Computed values

Within r2SCAN, Cu<sub>15</sub>O<sub>12</sub>(AsO<sub>4</sub>)<sub>2</sub> (#1) is found to have a shear modulus of 28 GPa and a Young's modulus of 78 GPa.

Within r2SCAN+U, tetragonal LiMnO2 (I41/amd) is found to have a shear modulus of 72 GPa and a Young's modulus of 179 GPa.

Within r2SCAN, Li<sub>5</sub>CuO<sub>3</sub> (#66) is found to have a shear modulus of 58 GPa and a Young's modulus of 143 GPa.

Within PBEsol, CaYFe<sub>4</sub>Si<sub>4</sub> (#123) is found to have a shear modulus of 71 GPa and a Young's modulus of 180 GPa.

Within r2SCAN, Sc<sub>4</sub>Ti<sub>2</sub>O<sub>3</sub>N<sub>3</sub> (#164) is found to have a shear modulus of 144 GPa and a Young's modulus of 356 GPa.

Within r2SCAN+U, CuGaVO<sub>5</sub> (#62) is found to have a shear modulus of 45 GPa and a Young's modulus of 120 GPa.

Nb<sub>4</sub>MnFeGe (#10) was studied in r2SCAN, where its shear modulus equals 99 GPa and its Young's modulus equals 250 GPa.

Within r2SCAN, Y3ScP4 (C2/m) is found to have a shear modulus of 65 GPa and a Young's modulus of 157 GPa.

NaLi<sub>5</sub>Ba<sub>3</sub>Fe<sub>3</sub>Al<sub>3</sub>As<sub>8</sub>P (#59) was studied in PBEsol, where its shear modulus equals 37 GPa and its Young's modulus equals 91 GPa.

Within PBEsol, V<sub>3</sub>MnFe<sub>2</sub>C (#227) is found to have a shear modulus of 136 GPa and a Young's modulus of 350 GPa.

Within r2SCAN, BaFe2As2 (I4/mmm) is found to have a shear modulus of 36 GPa and a Young's modulus of 90 GPa.

Within r2SCAN, ordered Zr<sub>0.75</sub>Ti<sub>0.25</sub>B<sub>2</sub> (#69) is found to have a shear modulus of 240 GPa and a Young's modulus of 543 GPa.

Ge<sub>2</sub>Sb<sub>2</sub>Po<sub>5</sub> (#164) was studied in r2SCAN+D4, where its shear modulus equals 25 GPa and its Young's modulus equals 63 GPa.

Within r2SCAN, FeGeTe (C2/m) is found to have a shear modulus of 7 GPa and a Young's modulus of 20 GPa.

ScTiFeCo<sub>3</sub>GaAl (#160) was studied in r2SCAN, where its shear modulus equals 85 GPa and its Young's modulus equals 211 GPa.

La<sub>2</sub>MoO<sub>6</sub> (#68) was studied in r2SCAN, where its shear modulus equals 48 GPa and its Young's modulus equals 125 GPa.